When the Al2GaIn2As5(010) surface [Imm2, orthorhombic] (thickness t = 6.2 Å) is calculated with DFT-LDA (remark: doubtful: it includes the strain energy of another functional's geometry), the surface energy is 0.83 J/m2.
We ran HSE06 hybrid DFT on the InPd2Mg3(110) surface [P4/mmm, tetragonal] (thickness t = 4.4 Å) (remark: doubtful: it includes the strain energy of another functional's geometry) and found that its surface energy is 0.97 J/m2.
When the (001) surface of AgZn4 [C2/m] (5.5 Å film) is calculated with PET-MAD-S 1.6 (machine-learned potential), the surface energy is 0.98 J/m2.
We ran DFT-LDA on the SnPdScLi(110) surface [F-43m, cubic] (thickness t = 9.1 Å) (remark: doubtful: it includes the strain energy of another functional's geometry) and found that its surface energy is 1.52 J/m2.
We ran WC on the (010) surface of ZrTiSi4 [P-1] (5.0 Å film) (remark: doubtful: it includes the strain energy of another functional's geometry) and found that its surface energy is 1.77 J/m2.
When the AlAg2Ba(10-10) surface [R-3m, rhombohedral] (thickness t = 7.9 Å) is calculated with r2SCAN meta-GGA, the surface energy is 0.88 J/m2.
When the In3CuAu2Y2Ca(110) surface [Amm2, orthorhombic] (thickness t = 7.1 Å) is calculated with GGA-PBEsol, the surface energy is 1.22 J/m2.
We ran r²SCAN+rVV10 on the NiRuW2(100) surface [I4/mmm, tetragonal] (thickness t = 7.6 Å) and found that its surface energy is 3.75 J/m2.
When the IrBa(11-20) surface [P63/mmc, hexagonal] (thickness t = 10.5 Å) is calculated with HSE06 hybrid DFT (remark: doubtful: it includes the strain energy of another functional's geometry), the surface energy is 0.71 J/m2.
When the HgNaCsTe2(100) surface [I-4m2, tetragonal] (thickness t = 7.1 Å) is calculated with r2SCAN meta-GGA, the surface energy is 0.32 J/m2.
We ran GGA-PBEsol on the AgPdMgSr(11-20) surface [R3m, rhombohedral] (thickness t = 4.6 Å) and found that its surface energy is 0.83 J/m2.
When the LiRbSe(100) surface [P4/nmm, tetragonal] (thickness t = 20.5 Å) is calculated with SCAN (remark: doubtful: it includes the strain energy of another functional's geometry), the surface energy is 0.39 J/m2.
We ran GGA-PBEsol on the ZnCu4Ni4(001) surface [I4/mmm, tetragonal] (thickness t = 5.3 Å) and found that its surface energy is 2.21 J/m2.
We ran rVV10 on the (100) surface of NbAu [Cmme] (7.2 Å film) (remark: doubtful: it includes the strain energy of another functional's geometry) and found that its surface energy is 1.82 J/m2.
When the (001) surface of TaPt [Pmma] (19.9 Å film) is calculated with EAM (force field), the surface energy is 2.29 J/m2.
When the AgKSe(100) surface [P4/nmm, tetragonal] (thickness t = 17.8 Å) is calculated with GGA-PBEsol, the surface energy is 0.37 J/m2.